DFT-PBEsol predicts that a (010)-oriented surface of Zn2SO (space group No. 8) (film thickness 5.2 Å) has an average nearest-neighbor distance of 1.993 angstrom, a film thickness t from the outermost nuclear positions of 4.108 angstrom and a smallest interatomic separation of 1.867 angstrom.
DFT-PBEsol gives a (001) film of TaC (about 11 Å thick, with Zr for the outermost Ta) an average nearest-neighbor distance of 2.212 angstrom, a height difference Δz between the highest and lowest atoms of 8.951 angstrom and a distance from a substituent to the closest unsubstituted atom of the slab of 2.207 angstrom.
DFT-PBEsol predicts that a (100)-oriented surface of InGaSTe (space group No. 31) (film thickness 8.2 Å) has an average nearest-neighbor distance of 2.580 angstrom, a film thickness t from the outermost nuclear positions of 7.545 angstrom and a smallest interatomic separation of 2.492 angstrom.
DFT (LDA) gives a (001)-oriented surface of Co3Cu2 (space group No. 71) (film thickness 6.1 Å) an average nearest-neighbor distance of 2.326 angstrom, a film thickness t from the outermost nuclear positions of 4.583 angstrom and a smallest interatomic separation of 2.292 angstrom.
DFT-PBEsol predicts that the (010) surface of HfTiNbN3 (space group Imm2) (8.7 Å film) has an average nearest-neighbor distance of 2.120 angstrom, a film thickness t from the outermost nuclear positions of 6.774 angstrom and a smallest interatomic separation of 2.069 angstrom.
DFT-PBEsol predicts that the (11-20) surface of alpha-NaAlO2 (space group R-3m) (5.7 Å film) has an average nearest-neighbor distance of 1.931 angstrom, a film thickness t from the outermost nuclear positions of 5.341 angstrom and a smallest interatomic separation of 1.775 angstrom.
DFT-PBE predicts that a (11-20)-oriented surface of Al3PAsSb (space group No. 156) (film thickness 8.2 Å) has an average nearest-neighbor distance of 2.446 angstrom, a film thickness t from the outermost nuclear positions of 7.305 angstrom and a smallest interatomic separation of 2.343 angstrom.
DFT-PBEsol gives a (100)-oriented surface of CoNiSi4 (space group No. 129) (film thickness 5.6 Å) an average nearest-neighbor distance of 2.286 angstrom, a film thickness t from the outermost nuclear positions of 3.844 angstrom and a smallest interatomic separation of 2.259 angstrom.
DFT-PBEsol predicts that a (001)-oriented surface of Ni2Cu3 (space group No. 71) (film thickness 18.6 Å) has an average nearest-neighbor distance of 2.462 angstrom, a film thickness t from the outermost nuclear positions of 17.30 angstrom and a smallest interatomic separation of 2.433 angstrom.
DFT-PBEsol gives the (001) surface of Zr3CN2 (space group I4/mmm) (6.9 Å film) an average nearest-neighbor distance of 2.243 angstrom, a film thickness t from the outermost nuclear positions of 4.689 angstrom and a smallest interatomic separation of 2.191 angstrom.
DFT-PBEsol predicts that the (101) surface of ThCr2Si2-type SrCo2P2 (space group I4/mmm) (10.6 Å film) has an average nearest-neighbor distance of 2.338 angstrom, a film thickness t from the outermost nuclear positions of 9.617 angstrom and a smallest interatomic separation of 2.098 angstrom.
DFT-PBEsol predicts that a (110)-oriented surface of MnCuCdAl (space group No. 99) (film thickness 6.0 Å) has an average nearest-neighbor distance of 2.564 angstrom, a film thickness t from the outermost nuclear positions of 4.340 angstrom and a smallest interatomic separation of 2.453 angstrom.
PBE+D3(BJ) gives a free-standing 2D crystal of BiSbSTe2 (space group No. 160) (2L) an average nearest-neighbor distance of 2.925 angstrom, a height difference Δz between the highest and lowest atoms of 16.93 angstrom and an average interlayer distance d of 9.726 angstrom.
DFT-PBE gives a (11-20)-oriented surface of Ti2C (space group No. 166) (film thickness 7.7 Å) an average nearest-neighbor distance of 2.063 angstrom, a film thickness t from the outermost nuclear positions of 6.124 angstrom and a smallest interatomic separation of 2.013 angstrom.
rev-vdW-DF2 gives a sheet of GeBi2Te4 (space group R-3m) (2 layers) an average nearest-neighbor distance of 3.042 angstrom, a height difference Δz between the highest and lowest atoms of 24.89 angstrom and an average interlayer distance d of 13.85 angstrom.
DFT-PBEsol predicts that a (11-20)-oriented surface of ScAlO3 (space group No. 161) (film thickness 7.6 Å) has an average nearest-neighbor distance of 1.895 angstrom, a film thickness t from the outermost nuclear positions of 6.645 angstrom and a smallest interatomic separation of 1.806 angstrom.
DFT-PBEsol predicts that the (100) surface of Ba3Ge2 (space group P43212) (9.4 Å film) has an average nearest-neighbor distance of 2.990 angstrom, a film thickness t from the outermost nuclear positions of 10.01 angstrom and a smallest interatomic separation of 2.524 angstrom.
DFT-PBE gives a (11-20)-oriented surface of Nb2CN (space group No. 156) (film thickness 9.9 Å) an average nearest-neighbor distance of 2.023 angstrom, a film thickness t from the outermost nuclear positions of 8.304 angstrom and a smallest interatomic separation of 1.980 angstrom.
DFT-PBE predicts that a (11-20)-oriented surface of PtHg2GaPb2 (space group No. 166) (film thickness 7.1 Å) has an average nearest-neighbor distance of 2.827 angstrom, a film thickness t from the outermost nuclear positions of 5.205 angstrom and a smallest interatomic separation of 2.768 angstrom.
DFT-PBE gives a (10-10)-oriented surface of ε-TaN (space group No. 189) (film thickness 6.0 Å) an average nearest-neighbor distance of 1.984 angstrom, a film thickness t from the outermost nuclear positions of 4.567 angstrom and a smallest interatomic separation of 1.925 angstrom.
DFT-PBE gives a (11-20)-oriented film of LuScSbBi (approximately 9 Å thick, with P on the outermost Bi sites) an average nearest-neighbor distance of 2.739 angstrom, a height difference Δz between the highest and lowest atoms of 6.934 angstrom and a distance from a substituent to the closest unsubstituted atom of the slab of 2.560 angstrom.
DFT-PBEsol predicts that the (11-20) surface of PdTe2 (space group P-3m1) (6.1 Å film) has an average nearest-neighbor distance of 2.620 angstrom, a film thickness t from the outermost nuclear positions of 3.842 angstrom and a smallest interatomic separation of 2.592 angstrom.
DFT-PBE predicts that a (0001)-oriented surface of β-Sn3N4 (space group No. 176) (film thickness 8.7 Å) has an average nearest-neighbor distance of 2.026 angstrom, a film thickness t from the outermost nuclear positions of 7.688 angstrom and a smallest interatomic separation of 1.967 angstrom.
DFT-PBEsol gives a (110)-oriented surface of galena (PbS) (film thickness 12.5 Å) an average nearest-neighbor distance of 2.745 angstrom, a film thickness t from the outermost nuclear positions of 10.50 angstrom and a smallest interatomic separation of 2.728 angstrom.